We ran PBE on ordered Si0.5Ge0.5 (P6_3/mmc) and found that its D_calc is 4.571 g/cc, its average nearest-neighbor distance ⟨dNN⟩ is 2.636 Å, its lattice constant a is 3.781 Å, its lattice parameter c is 5.909 Å and its average Si-site bond length (6 nearest neighbors) is 2.636 Å.